tetragonal CuIr2W (space group No. 139) | r2SCAN+rVV10 | density of states within about 0.2 eV of the Fermi level 0.398 states/eV per atom | mean Fermi velocity 6.338 10⁵ m/s
monoclinic ordered Si0.5Ge0.125Sn0.375 (space group No. 3), ε = +2.4% along [001], all other strain components zero | LDA | calculated band gap 0.0 eV